r2SCAN run on monoclinic KNaSi2O5 (P2_1/c) finished: specific heat at constant volume at 298 K = 0.781 J/(g K)
r2SCAN+U run on Mg8Mn3O11 (R-3m) finished: specific heat at constant volume at 298 K = 0.791 J/(g K)
r2SCAN+rVV10 run on monoclinic Sr3Si2P4 (C2/c) finished: specific heat at constant volume at 298 K = 0.451 J/(g K)
r2SCAN run on Be2GeSiAs4 (I-4) finished: specific heat at constant volume at 298 K = 0.398 J/(g K)
r2SCAN run on olivine-type Mg2SiSe4 finished: specific heat at constant volume at 298 K = 0.407 J/(g K)
r2SCAN run on tetragonal KNa2BN2 (I4/mmm) finished: specific heat at constant volume at 298 K = 0.946 J/(g K)
r2SCAN+U run on AgCoO2 (P63/mmc) finished: specific heat at constant volume at 298 K = 0.366 J/(g K)
r2SCAN run on monoclinic B4TeO8 (C2/c) finished: specific heat at constant volume at 298 K = 0.561 J/(g K)
r2SCAN run on triclinic BaAl2GeS6 (P1) finished: specific heat at constant volume at 298 K = 0.474 J/(g K)
r2SCAN run on rhombohedral BaPtF (R-3m) finished: specific heat at constant volume at 298 K = 0.204 J/(g K)
r2SCAN+rVV10 run on hexagonal YInSeS (P-6m2) finished: specific heat at constant volume at 298 K = 0.304 J/(g K)
r2SCAN+U run on tavorite iron fluorosulfate (C2/c) finished: specific heat at constant volume at 298 K = 0.686 J/(g K)
r2SCAN run on BaCaSi (Pnma) finished: specific heat at constant volume at 298 K = 0.349 J/(g K)
r2SCAN+U run on FeIn2AlO6 (R3) finished: specific heat at constant volume at 298 K = 0.460 J/(g K)
r2SCAN run on orthorhombic SrLaCuS3 (Pnma) finished: specific heat at constant volume at 298 K = 0.363 J/(g K)
r2SCAN+U run on CaMg14CoO16 (P4/mmm) finished: specific heat at constant volume at 298 K = 0.865 J/(g K)